NbZr2O6 in I4/mmm (+2.4% biaxial strain in the (110) plane) was studied in GGA-PBEsol, where its mean atomic volume equals 11.0 Å3/atom.

Al3PAs2 in P3m1 (+1.5% shear strain between [11-20] and [0001]) was studied in GGA-PBE, where its harmonic mean of the directional hole effective masses equals 0.270 m0, its E_strained − E_unstrained equals 0.588 meV/atom and its shearing stress (τ) equals 0.558 GPa.

NaBiS2 in Cccm was studied in GGA-PBEsol, where its mean atomic volume equals 23.1 Å3/atom.

Zn2GeP2Br2 in C2 was studied in GGA-PBE, where its ⟨dNN⟩ (Br site, 3-fold coordination) equals 2.734 angstrom.